## Ti6FeZn2 in P-62m
r2SCAN results
density: 5.52 g/cm³

## orthorhombic KCuTeS3 in Cmcm
r2SCAN results
volume: 23.0 Å³/atom

## monoclinic C8H12CaN2O8 in P21/c
r²SCAN+rVV10 results
field gradient Vzz (Ca): -0.89 ×10²¹ V/m²
field gradient's asymmetry (Ca): 0.10
quadrupole coupling size (Ca): 0.874 MHz
highest NQR line (Ca): 0.187 MHz
field gradient Vzz (N): -8.19 ×10²¹ V/m²
field gradient's asymmetry (N): 0.10

## cubic K4NaMg3F12 in Im-3m
HSE06 results
theoretical band gap: 0.00 eV